Ca4AsS2Cl (I4/mmm) was studied in r2SCAN (remark: doubtful), where its me* equals 0.43 m₀.
Within PBEsol, orthorhombic Cs2SeS2 (#36) (-3% strain along the [001] axis, no transverse cell relaxation) is found to have a me* of 0.55 m₀.
rhombohedral Pb2Cd2SnSe5 (#160) (ordering with R3m symmetry, 12% of pairs unlike) was studied in PBEsol (remark: doubtful: the gap is so narrow that the bands may be inverted), where its me* equals 0.18 m₀.
BaPbAg2Te2F2 (P4mm) was studied in r2SCAN, where its me* equals 0.87 m₀.
Within mTASK, monoclinic As2SSe2 (#12) (at 0.5 gigapascals) is found to have a me* of 0.19 m₀.
Within LDA, monoclinic Ga2Al2NP3 (#8) (+2% (100) biaxial strain, out-of-plane dimension fixed) is found to have a me* of 0.16 m₀.
Within LDA, monoclinic C2H8NO2P (#14) is found to have a me* of 0.82 m₀.
Within LDA, rhombohedral bismuth(III) telluride (#166) (under uniaxial strain of +1.6% in the [0001] direction) (remark: doubtful: the gap is so narrow that the bands may be inverted) is found to have a me* of 0.08 m₀. In experiments on unstrained Bi2Te3 (tetradymite, R-3m), the electron mass is 0.58 m_e (density-of-states).